We ran LAK on BaPbTaNbO6 in I4/mmm (remark: doubtful: it includes the strain energy of another functional's geometry) and found that its mixing enthalpy with respect to P4/mmm BaPbTa2O6 and P4/mmm BaPbNb2O6 is -16.45 meV per atom.